Simulation summary

hydroxylated α-cristobalite SiO₂(101) (single silanols, 4.9 OH/nm²), band of the O-H stretch of weakly hydrogen-bonded OH bonded to Si (the lower in wavenumber of 2 such; one mode per cell) at the reacting site before the step O-HfBr3* + NH3 → O-HfBr2(NH2)* + HBr (earlier: HfBr4 binds at O-H and loses Br as HBr), simulation cell of 1.6 nm² by DFT (PBEsol) (remark: not checked against measurements) => infrared intensity I_⊥ (per cell, field perpendicular to the surface plane) 150 km/mol